{"compound": "titanium sulfide Ti5S4", "space_group": "I4/m", "system": "(110) surface plane, 13.2 Å slab", "method": "MS1", "work function φ [eV]": 3.4}
{"compound": "intermetallic PtCuZn3 (001)", "space_group": "C2/c", "system": "6.5 Å slab", "method": "HISS", "electronic DOS in a window of about ±0.2 eV centered on the Fermi energy [states/eV per atom]": 0.248}
{"compound": "intermetallic Hf4MoPd", "space_group": "P4/mmm", "method": "MACE-MPA-0 (machine-learned potential)", "bulk elastic modulus [GPa]": 133}
{"compound": "HgKSnTe4Tl", "space_group": "I222", "method": "r²SCAN", "effective mass of electrons [m₀]": 0.25}